DFT results

TiNbC$_2$ in P2/m was studied in PET-OMAD-S (machine-learned potential), where its formation energy from the elements equals -0.82 eV per atom. Ta3NbC4 in Pm-3m was studied in PBE, where its formation energy from the elements equals -0.64 eV per atom. MoGeSi in I4mm was studied in PBE, where its formation energy from the elements equals -0.29 eV per atom. Within PET-OMAD-S (machine-learned potential), Hg$_2$AsI in R3m is found to have a formation energy from the elements of -0.11 eV per atom. GeSnO$_4$ in Cmmm was studied in MACE-MPA-0 (machine-learned potential), where its formation energy from the elements equals -1.76 eV per atom. Within PBE+D3(BJ), a 2D sheet of BiSbSe$_2$Te in R3m (number of layers: 1) is found to have a formation energy from the elements of -0.17 eV per atom. HfRe2 in P63/mmc was studied in PET-MAD-S 1.6 (machine-learned potential), where its formation energy from the elements equals -0.45 eV per atom. MgGeO3 in C2/m was studied in RPBE, where its formation energy from the elements equals -1.92 eV per atom. When MgGeO3 (phase not stated) is measured, the formation enthalpy is -1208.3 kJ/mol (298 K). Mg$_2$Zn$_2$S$_3$Se in Amm2 was studied in PBEsol (remark: doubtful: it includes the strain energy of another functional's geometry), where its formation energy from the elements equals -1.05 eV per atom. PtPdTe$_4$ in C2/m was studied in PET-MAD-S 1.6 (machine-learned potential), where its formation energy from the elements equals -0.40 eV per atom. A 2D sheet of alpha-silver(II) fluoride (number of layers: 1) was studied in r²SCAN+D3(BJ), where its formation energy from the elements equals -1.14 eV per atom. LaPd$_3$Pt$_2$ in P6/mmm was studied in PET-OMat-S (machine-learned potential), where its formation energy from the elements equals -0.64 eV per atom. BiAs$_3$SeTe$_5$ in Cm was studied in PBE+D3(BJ), where its formation energy from the elements equals -0.05 eV per atom. Within rev-vdW-DF2, NbW$_3$S$_8$ in Pm is found to have a formation energy from the elements of -0.86 eV per atom. Within MACE-MPA-0 (machine-learned potential), Co$_2$RuNi$_2$Si$_{10}$ in Imm2 is found to have a formation energy from the elements of -0.42 eV per atom. Within MACE-MPA-0+D3(BJ) (machine-learned potential), LaYTa$_2$O$_8$ in C2 is found to have a formation energy from the elements of -3.47 eV per atom.